Simulation summary

PBEsol gives wurtzite CdTe (space group P63mc) (+1.5% shear strain between [11-20] and [1-100]) an energy difference ΔE with respect to the unstrained lattice of 0.312 meV/atom and a shear stress component of 0.198 GPa. PBEsol gives Ba2Ga2TaNbO10 (space group P-1) (-1.2% biaxial strain in the (001) plane) an energy difference ΔE with respect to the unstrained lattice of 2.112 meV/atom and an average in-plane normal stress (+ tensile, − compressive) of -2.035 GPa.